gas-phase H2 activation by PtCl2(CO)2 through oxidative addition to yield PtH2Cl2(CO)2 was studied in transition-state theory with Eckart tunneling on ωB97M-V//ωB97X-D3(BJ) (remark: this method missed its lab check on rates; may be far slower at low pressure), where its log10 of the ratio of reaction rate to collision rate at 100 °C in the high-pressure limit equals -19.8, its log10 of the ratio of reaction rate to collision rate at 200 °C in the high-pressure limit equals -16.3, its log10 of the ratio of reaction rate to collision rate at 300 °C in the high-pressure limit equals -13.9 and its log10 of the ratio of reaction rate to collision rate at 400 °C in the high-pressure limit equals -12.3.